- hexagonal V$_{2}$MoB$_{6}$ (space group No. 191), neutral Mo monovacancy, pure-element reservoirs, 54-atom supercell: SevenNet-l3i5 (machine-learned potential) formation energy 0.78 eV
- ilmenite-type LiNbO$_{3}$, Er substitutional on Nb, 1 out of 8: PBEsol (remark: doubtful: the cells may differ in a second way, such as a distortion that only some of them made, so their differences needn't come from the stated change) M$_{tot}$ per cell 5 Bohr magnetons
- Zr4TiC5 (space group R-3m), neutral N interstitial, 30-atom cell: HSE06 DOS near E$_{F}$ (about ±0.4 eV) 0.123 states/eV per atom
- ScIrAl2 (space group Cmcm), (001) surface, 10.5 Å film: r2SCAN+SOC DOS near E$_{F}$ (about ±0.2 eV) 0.485 states/eV per atom
- AuCu5Sn5Bi (space group P1), neutral Cu vacancy (site 3 of 5), 24-atom cell: r2SCAN average outward displacement of the defect's nearest neighbors -0.043 Å, displacement d$_{max}$ of the most displaced host atom 0.093 Å
- D03 V$_{3}$Al, neutral vanadium-on-Al antisite, 32-site supercell: r2SCAN (remark: doubtful: the average over energy may be far from the value at the Fermi level itself, and can even change the other way) DOS near E$_{F}$ (about ±0.4 eV) 1.025 states/eV per atom
- orthorhombic Sr$_{2}$ZnSb$_{2}$ (space group No. 36): LDA (remark: doubtful: it includes the strain energy of another functional's geometry) ΔH$_{f}$ -0.85 eV per atom
- hexagonal TiSe(11$\bar{2}$0) slab (space group No. 187), 8.4 Å thick film: r2SCAN-L E$_{vac}$ − E$_{F}$ 3.83 eV
- La2AuGe (space group Fm-3m), (110) surface, 7.9 Å film: PBEsol DOS near E$_{F}$ (about ±0.2 eV) 1.008 states/eV per atom
- tetragonal Sr$_{2}$PtZn$_{3}$Ga$_{4}$ (space group No. 115), neutral Pt-on-Zn antisite (5-fold site), pure-element reservoirs, 30-atom supercell: BEEF-vdW (remark: doubtful: it includes the strain energy of another functional's geometry) formation energy -1.40 eV
- cubic Nb$_{3}$Ga$_{2}$C (space group No. 213): HSE06 (remark: doubtful: it includes the strain energy of another functional's geometry) ΔH$_{f}$ -0.58 eV per atom
- tetragonal Sr$_{3}$PbTe$_{4}$ (space group No. 123): PET-OMAD-S (machine-learned potential) average volume per atom 35.5 Å³ per atom